DFT results

- GaInP₂ (C2/m, #12), phosphorus-site selenium, 1 in 18: DFT-r2SCAN average DOS within approximately ±0.4 eV of the Fermi level 0.396 states/eV per atom
- β-Si3N4 (P63/m), neutral Si vacancy, 42-atom cell, Si-rich: DFT-PBE formation enthalpy 11.38 eV